Calculated properties

HISS gives an O–O defect pair (O_i–O_i) in InGaZnO4 (P2/m) (ordered cation arrangement, net magnetization 0 μB (q = 0), 1 μB (q = -1), local-minimum rather than ground-state structure for q = 0) (remark: a lower electronic state was found; it has rearranged away from the named sites; one charge is never the lowest (negative U); the pair isn't bound at some charges; one vibration describes it poorly; such barriers missed their lab check, and real ones can be far lower) a classical activation energy for electron capture at charge 0, from the CC diagram of 1.05 eV and a hole capture barrier Eb (classical, CCD, initial charge state q = -1) of 0.16 eV. RPBE//rev-vdW-DF2 predicts that AlH2(N(CH3)3) adsorbed at the Al/Ru-terminated (110) face of RuAl (remark: the same calculation in rev-vdW-DF2 missed its lab check) has an energy of formation from Al(s), CH4(g), NH3(g) and H2(g) of 0.85 eV. PBEsol ΔSCF on r²SCAN+rVV10 geometries predicts that a surface S atom (bonded to 2 H; donating an H bond to S; 1.6 Å above the adsorbate-free surface's top heavy atom) beside reacted aniline (bonded to the surface, from which H2S came loose) on zinc-blende ZnS(110) with one H2S per top-layer Zn, one third dissociated to SH + H (θ = 0.82 nm⁻²) (remark: its lab check passed, but had no case like this; the surface is metastable, as it has a lower form; other products may be lower) has a binding energy Eb of the sulfur 2p3/2 level with respect to the vacuum level of the surface without adsorbates (calibrated to one measured line) of 168.15 eV and a S 2p3/2 binding energy shift relative to the substrate peak of 1.68 eV. r²SCAN on HSE06 geometries gives a Pt-on-Al substitution (Pt_Al) in wurtzite AlN (P63mc) (charge -1, spin 1, about Cs symmetry, nucleus: Al with 4 N at 1.85 to 1.90 Å, 3.1 Å from the atom with the most spin, mean of 2 alike) a ²⁷Al CQ of -4.59 MHz and an atomic spin population (Voronoi partitioning) of 0.012 electrons. PBEsol ΔSCF on r²SCAN+rVV10 geometries predicts that a C atom (bonded to 2 H, C and Zn, and to Hf of the surface) of intact adsorbed ZnEt2 on bare, unpassivated (001) surface of the monoclinic polymorph of HfO2 (θ = 0.95 nm⁻²) (remark: its lab check passed, but had no case like this; the surface is metastable, as it has a lower form) has a binding energy Eb of the carbon 1s level with respect to the vacuum level of the surface without adsorbates (calibrated to one measured line) of 289.49 eV. HSE06-D3(BJ)//r²SCAN+rVV10 with a CCSD(T) cluster correction predicts that the etch step (*Ge)GeH2F → *GeF + GeH2(g) (GeH2 leaving) on Ge(111):H (1 H per top Ge) (cell area 1.25 nm²) (remark: r2SCAN+rVV10 missed its lab check on desorption) has a reaction energy to separated products of 2.35 eV. r²SCAN on HSE06 geometries gives a Hf–H defect pair (Hf_Ge–H_i) in α-quartz GeO2 (P3121) (charge 0, spin 1/2, about C1 symmetry, nucleus: O with 2 Ge at 1.73 to 1.80 Å, 1.8 Å from the atom with the most spin) (remark: this charge is never the stable one) a ¹⁷O quadrupole coupling constant of -6.53 MHz and an atomic spin population (Voronoi partitioning) of 0.150 electrons. DD-RSH-CAM gives a Cu-on-Al substitution (Cu_Al) in Al4Sb3As (P-43m) (atomically ordered alloy) (remark: this method missed its lab check) a maximum stable charge state of 0.00 e and a q_min (lowest stable charge state) of -2 e. r2SCAN predicts that one Cl atom captured by the Ti monovacancy in Ti2AlN (P63/mmc) (Cl–Ti coordination number 3, V_Ti rearranged to V_Al + Al_Ti) (remark: rough, from a coarse k-mesh) has a relaxation volume of 3.1 Å³. r²SCAN-D4/SMD//B3LYP-D4 predicts that Si-H oxidation in Si(OSiH3)2(SiH3)-H by aqueous HO2⁻ (Si native oxide cluster model) (with 3 extra water molecules treated explicitly, 1 mol L⁻¹ etchant, oxidation via a multistep mechanism) (remark: this method missed its lab check) has a largest free energy barrier at 25 °C measured from the reactants or any preceding minimum of 19.7 kJ mol⁻¹ and a common logarithm of the transition-state theory (TST) rate per bond per second in 1 molar etchant at 25 °C of 9.3. RPBE//r²SCAN+rVV10 gives a neutral N atom on Si's site in clean Si(001)-2×1, calculated in a cell of four dimers (1.18 nm² cell) (remark: r2SCAN+rVV10 missed its lab check; includes a rearrangement of the surface) an E_seg(9→1), top layer, negative = favourable of -2.14 eV, a segregation energy from the ninth to the third atomic layer (between the dimer rows), negative if favourable of 0.06 eV, a segregation energy from layer 9 to layer 3 (beneath a dimer row), negative if favorable of -1.45 eV, an E_seg(9→4), inter-row site, negative = favourable of -0.11 eV, an energy of the atom in the fourth layer under a dimer row relative to the ninth layer of -1.50 eV and an energy change on moving the atom from the ninth to the sixth layer of -0.09 eV. optB88-vdW//rev-vdW-DF2 gives Ir(cod)Cp adsorbed on Ir(111) precovered with 5.6 NH per nm² (1.61 nm² cell, cod: 1,5-cyclooctadiene) (remark: the same calculation in rev-vdW-DF2 missed its lab check on clean surfaces; the layer has a lower arrangement that the search missed; the search may have missed a lower arrangement of the layer) a formation energy (against Ir(cod)Cp(g)) of -1.23 eV. HISS predicts that C on O's site in wurtzite ZnO (P63mc) (net spin 0 μB at charge +6 and 1 μB at charge +5, in a metastable form at charge +6) (remark: one charge is never the lowest (negative U); an unsure charge correction; one vibration describes it poorly; such barriers missed their lab check, and real ones can be far lower) has a hole capture barrier Eb (classical, CCD, initial charge state q = +5) of 0.03 eV. HSE06 predicts that silicon atom replacing sulfur in a free-standing 1T-ZrS2 monolayer (remark: depends on the cell's size; one charge is never the lowest in HSE06 (negative U); such values missed their lab check) has a (0/−) CTL above the VBM of 1.96 eV, a (0/−) CTL below the CBM of 0.10 eV and a defect level ε(0/-1) with respect to the vacuum level of -5.15 eV. HSE06-D3(BJ)//r²SCAN+rVV10 predicts that the ligand transfer O* + POCl3 → O-POCl2* + Cl*, which hands Cl to a top Mo atom (originally bonded to 6 O) on bare (010) face of alpha-phase MoO3 (1.29 nm² supercell) (remark: not checked against measurements; the slab may be too thin) has a pre-reaction adsorption energy, negative for a bound state of -0.54 eV and a reaction energy ΔEr from the isolated reactants to the product of 0.19 eV. r2SCAN predicts that an O atom (bonded to 3 In and 1 Ga; 3.13 Å from the defect) at an O vacancy holding one H (charge +1; as H on metal; the missing O was bonded to 2 In and 1 Ga; nearest metals Ga at 1.9 Å, In at 2.3 Å, In at 2.6 Å, In at 3.2 Å and In at 3.4 Å) in amorphous In-Ga oxide (In:Ga = 2:1) (remark: not checked against measurements; a learned potential made the glass; without the cell's charged background, about 0.2 eV higher per unit of positive charge; with the core hole its sign may differ) has an initial-state O 1s binding energy relative to the average for oxygen in the defect-free film of 0.20 eV and an initial-state O 1s core-level binding energy shift relative to the same atom in the defect-free structure of 0.18 eV. r²SCAN+rVV10 predicts that a shorted capacitor of polar (Pca21) Hf0.5Zr0.5O2 (001) between RuAl(110) electrodes (8 cation planes thick, ordered alloy, CsCl-type RuAl strained to fit the film, abrupt single-domain model, polarization counted from cubic fluorite, with 1/2 O added for each outermost cation at its top interface, polarized away from the top interface, at the interface that the polarization points toward) (remark: not checked against measurements; the film reconstructed here) has a d(outermost film cations–first electrode plane) of 2.42 Å, a buckling Δz of the first electrode plane of 0.53 Å, a net Bader charge on the half of the electrode adjacent to the interface of 0.25 e/nm², a mean QTAIM charge of the outermost O atoms in the film of -1.37 e and a maximum vertical offset Δz of the film's O from its outermost cations (positive toward the electrode) of 0.93 Å. HSE06 on r²SCAN geometries predicts that an O atom (bonded to 3 In; 3.69 Å from the defect) at an O vacancy holding one H (charge -1; as H on metal; the missing O was bonded to 4 In; nearest metals In at 1.9 Å, In at 2.0 Å, In at 2.3 Å, In at 2.9 Å and Zn at 3.7 Å) in In-Zn-O in the amorphous phase (In:Zn at. ratio 5:1) (remark: such values missed their lab check; a learned potential made the glass; it may ionize in a larger cell; metals trap two of the electrons, and in HSE06 such forms are almost never as stable as charge +1) has an oxygen-17 quadrupolar coupling C_Q of 4.77 MHz. r²SCAN+rVV10 predicts that the reaction OH(surface) + 1/2 Cl2(g) → Cl(surface) + 1/2 O2(g) + 1/2 H2(g) on GaN(10-10), with one OH on each top Ga and one H on each top N, after replacing 1.0 OH per nm² by Cl (0.99 nm² cell) (remark: not checked against measurements) has a mean reaction energy between zero coverage and this coverage of 0.95 eV. r2SCAN predicts that an O vacancy with added N near the Al2O3/GaN(0001) interface (Ga-face (0001) GaN/a-Al2O3 interface 1, 0.8 Å into the Al2O3) (remark: one site in one model; a lower structure may be missing; not checked against measurements) has a binding energy (BE) relative to gas-phase atomic N (EF − E_VBM = 0 in GaN, positive means bound) of 2.54 eV and a binding energy relative to an isolated N atom with the Fermi level at midgap of GaN (positive = bound) of 5.07 eV. r²SCAN+rVV10 gives the etch step *OH + *OH → *O + H2O(g) (H2O forming from OH and a neighbouring OH; once the site has reacted with 2 HCl) on monoclinic ZrO2 (001) surface without adsorbates (cell area 1.07 nm²) (remark: the surface is metastable, as it has a lower form; charges from the smooth valence density) a Bader effective charge of the reacting H atom at the reaction's saddle point of 0.66 e. ωB97M-V/SMD//B3LYP-D4 gives Si-H bond oxidation by ClO⁻ in water (Si cluster model Si(SiH3)(OH)2-H) (with 3 extra water molecules treated explicitly, 1 mol L⁻¹ etchant, oxidation via a multistep mechanism) (remark: this method missed its lab check) a ΔEel(separated reactants → reactant complex) of -59.0 kJ mol⁻¹, a ΔE_elec of TS1 (Si-O formation) vs. separated reactants of -46.0 kJ mol⁻¹, an adduct-intermediate electronic energy measured from the reactants at infinite separation of -50.5 kJ mol⁻¹, an electronic energy of the second transition state relative to the separated reactants (H-O forms, Si-H breaks and O-Cl breaks) of -6.3 kJ/mol and an electronic energy change from the isolated reactants to the product complex of -505.1 kJ mol⁻¹. r²SCAN-D4/SMD//B3LYP-D4 predicts that the aqueous reaction of the F⁻ ion with B(OH)2-OSi(OH)3 (a cluster representing borosilicate glass) that breaks the B-O bond (6 extra explicit H2O, [etchant] = 1 M, associative pathway) (remark: this method missed its lab check; the change with temperature is unreliable) has a common logarithm of the transition-state theory (TST) rate per bond per second in 1 molar etchant at 80 °C of 5.4. r2SCAN predicts that BAs (F-43m) (pulled along [100] under a steady isostatic pressure of 4 GPa, otherwise free to deform, stress and strain zeroed after pressurization) has a H(ε = 30%) − H(ε = 0) in tension of 854.4 meV/atom, a H(ε = 32.5%) − H(ε = 0) in tension of 970.3 meV/atom, a H(ε = 35%) − H(ε = 0) in tension of 1085.4 meV/atom and a H(ε = 37.5%) − H(ε = 0) in tension of 1196.9 meV/atom. LAK on r²SCAN geometries predicts that an O atom (bonded to 3 Ga; 3.99 Å from the defect) at interstitial H (charge -1; as H on metal; nearest metals Ga at 1.5 Å, Ga at 2.5 Å, Ga at 2.8 Å, Ga at 3.2 Å and Ga at 3.4 Å) in non-crystalline Ga2O3 (remark: such values missed their lab check; a learned potential made the glass; usually not the lowest form at this charge) has an oxygen-17 quadrupolar coupling C_Q of 5.51 MHz. rev-vdW-DF2 predicts that the AlCl2* + CuI* → AlCl2I* + Cu* reaction on η2-phase CuAl(001) (Al/Cu-terminated, b < c < a) (remark: this method puts whole depositions too far uphill) has a ΔE_rxn (species adsorbed separately) of 0.30 eV. r²SCAN+rVV10 gives polar orthorhombic (Pca21) ZrO2 with Zn on 6.25% of the cation sites and Mo on 6.25% of the cation sites (stress-free, one quasi-random Zr28Zn2Mo2O64 cell) an average Z*_Born(Zn) of 2.61 e, an average Z*_Born(Zr) of 5.41 e, an average Z*_Born(Mo) of 6.41 e and an average Z*_Born(O) of -2.65 e. HISS predicts that an Y-on-Ti substitution (Y_Ti) in rutile TiO2 (P42/mnm) (overall spin moment 1 μB when the defect charge is 0, 0 μB when it is -1) (remark: depends on the cell's size; such values missed their lab check) has an effective phonon frequency ħΩ for charge state 0 in the 0/-1 configuration coordinate diagram of 38 meV, an E_rel (q = -1, from the q = 0 geometry) of 1.59 eV, a Huang–Rhys factor for lattice relaxation after the charge-state change 0 → -1, evaluated in charge state -1 of 35, an effective phonon frequency ħΩ for charge state -1 in the 0/-1 configuration coordinate diagram of 41 meV and a FWHM at 0 K of the luminescence from electron capture by a centre of charge 0 of 0.62 eV. RPBE + transition-state theory with a kT/h prefactor predicts that an O vacancy near the interface of Al-doped HfO2/SiO2 on Si(001) (0.2 Å into the amorphous HfO2 from interface 3, the second interface of SiO2 with HfO2, total charge 0, reaction: the O vacancy + H2 → 2 H on its cations) (remark: one path at one site in one model; may include a change elsewhere in the stack; not checked against measurements) has a common logarithm of the forward rate coefficient in s⁻¹, with zero-point correction, at 125 °C of 8.8, a common logarithm of the forward rate coefficient in s⁻¹, with zero-point correction, at 400 °C of 10.7, a log10(k_reverse [s⁻¹]) at 125 °C, incl. ZPE of 10.7 and a log10(k_reverse [s⁻¹]) at 400 °C, incl. ZPE of 11.8. PBEsol gives Si on Mo's site in a stack of monoclinic HfO2(010) between Mo(110) electrodes (at interface 1, in the electrode monolayer next to the oxide, with 10 Mo–defect and 1 O–defect bonds, 9.4×10¹³ cm⁻²) (remark: one site in one model; only its sign was checked against measurements) a shift of the metal/oxide barrier for electrons (positive toward higher effective work function) of 0.01 eV. rev-vdW-DF2 gives a 2-atom Sn cluster on a single sheet of h-BN (most stable cluster geometry obtained, surface reaction not included) (remark: the same calculation in r2SCAN+rVV10 missed its lab check; the program warned about an electronic state) an Eb/n relative to isolated gas-phase atoms (positive = bound) of 1.50 eV. PBEsol predicts that Hf0.5Zr0.5O2:(Ba,Ta) in the polar Pca2₁ phase, on 3.12% and 6.25% of cation sites respectively (zero external stress, one special quasi-random Zr15Hf14Ta2BaO64 cell, domain-wall-free switching with interchange of the spacer and polar layers) (remark: not checked against measurements) has a switching barrier Eb of 52.6 meV per formula unit, an energy of the polarization-reversed state with respect to the starting state, for a fixed dopant arrangement of 0.4 meV per formula unit and a ferroelectric polarization Ps along c, half of the total reversal 2P_s of 54.2 μC/cm².